Simulation summary

SCAN gives CdO (Fm-3m) (-1.2% biaxial strain in the (001) plane) an electronic density of states near the Fermi level (within about 0.2 eV) of 0.048 states/eV per atom, a strain energy of 2.704 meV per atom and an average in-plane stress (tensile positive) of -2.843 GPa.
GGA-PBEsol predicts that YTiP2 (R-3m) has an electronic density of states near the Fermi level (within about 0.2 eV) of 0.524 states/eV per atom, a mean magnitude of the group velocity on the Fermi surface of 4.297 10⁵ m/s, a VRH shear modulus G of 71.68 GPa, a Hill-averaged Young's modulus of 178.5 GPa, an elastic tensor component C11 of 206.0 GPa and an elastic tensor component C12 of 57.99 GPa.